CoAl (Pm-3m), in compression along [100], other stresses relaxed by RPBE => σ_true (compression positive) at compressive strain ε = 0.8% 1.69 GPa, σ_true (compression positive) at compressive strain ε = 2% 4.74 GPa, σ_true (compression positive) at compressive strain ε = 4% 10.5 GPa, σ_true (compression positive) at compressive strain ε = 6% 17.3 GPa
GeTe (R3m), polar rhombohedral structure, in compression along [2-1-10], other stresses relaxed by DFT (PBEsol) => σ_true (compression positive) at compressive strain ε = 12% 8.76 GPa
Ru (Fm-3m), under uniaxial compression along [100], all other stress components relaxed by DFT (r2SCAN) (remark: run without spin, though a magnetic state lies lower at the highest stress; past the first instability in r2SCAN) => σ_true (compression positive) at compressive strain ε = 10% 40.4 GPa, σ_true (compression positive) at compressive strain ε = 12% 46.4 GPa, σ_true (compression positive) at compressive strain ε = 14% 48.6 GPa, σ_true (compression positive) at compressive strain ε = 14.5% 48.9 GPa, σ_true (compression positive) at compressive strain ε = 15% 48.7 GPa, σ_true (compression positive) at compressive strain ε = 15.5% 48.0 GPa